First-principles data

LDA run on Mg₄Te₅O₃ (R3) finished: average volume per atom = 19.2 Å³/atom
r2SCAN+rVV10 run on FeIr₃Al₂ (P3̄m1) finished: electronic density of states near the Fermi level (within about 0.4 eV) = 0.409 states/eV per atom, spin polarization near the Fermi level = -43.79 %, maximum local spin moment = 3.392 Bohr magnetons
PBEsol run on potassium fluorozirconate (P3̄1m) finished: bulk elastic modulus = 31 GPa
PBEsol run on Cd₅Se₄Te (R3m) finished: bulk elastic modulus = 49 GPa